DFT results

According to DFT-HSE06, Pd5CdSe (space group P4/mmm) (on the lattice of Pd5InSe) has a density of states within about 0.2 eV of the Fermi level of 0.241 states/eV per atom.
According to PET-MAD-S 1.6 (machine-learned potential), ordered ZrVSn0.75Ge0.25 (space group I4mm) has a bulk modulus of 122 GPa.
According to DFT-r2SCAN, Al3Zn3Ag2 (space group R32) (remark: doubtful) has a density of states within about 0.2 eV of the Fermi level of 0.173 states/eV per atom.
According to DFT-r2SCAN, CdMg6O7 (space group R-3m) has a density of 4.487 g/cm³, a mean distance to the nearest neighbour of 2.122 Å, a lattice constant a of 3.012 Å, a lattice constant c of 52.32 Å and a mean distance from the Cd site to its 6 nearest neighbours of 2.321 Å.